DFT results

[SOGGA] Ni5AgCu4Sn2 in Cm (remark: doubtful: it includes the strain energy of another functional's geometry): formation energy = -0.1 eV per atom
[BEEF-vdW] tetragonal AgCuHgSnTe₄ in #82, uniaxial strain ∥ [100]: +3%, transverse dimensions constant: theoretical E_gap = 0.0 eV
[r2SCAN] hexagonal Na₃Ba₃Sb₂Bi in #189: formation energy = -1.0 eV per atom
[PET-OMat-S (machine-learned potential)] cubic SnSiC₄N₈ in #215: average volume per atom = 25 Å^3/atom
[WC] orthorhombic hafnium platinum germanide HfPtGe in #62 (remark: doubtful: it includes the strain energy of another functional's geometry): formation energy = -1.0 eV per atom
[LDA] boron subarsenide (B₆As), sheared by +1.5% between the [0001] and [112̄0] axes: strain energy = 1.141 meV per atom, shear stress σ_s = 2.726 GPa
[r2SCAN] tetragonal barium iridium oxide Ba₂IrO₄ in #139, keeping the Sr₂IrO₄ lattice (remark: doubtful: the cells may be in different spin or electronic states, so their differences needn't come from the stated change): N(E) within ~0.2 eV of E_F = 0.428 states/eV per atom, Hill-averaged shear modulus G_H = 62.50 GPa, Young's modulus E in the Hill approximation = 170.7 GPa, stiffness matrix element C11 = 345.0 GPa, stiffness matrix element C12 = 177.9 GPa
[r2SCAN] trigonal scandium gallium fluoride Sc₂GaF₉ in #164, uniaxial strain ∥ [0001]: -1.2% (remark: doubtful: two programs disagree under PBEsol): effective mass of electrons = 4.37 m0